{"compound": "MnNb2Ge", "space_group": "Ama2", "method": "PBEsol", "remark": "doubtful", "mixing enthalpy with respect to Pm-3n Mn3Ge and Pm-3n Nb3Ge [meV atom⁻¹]": -23.87}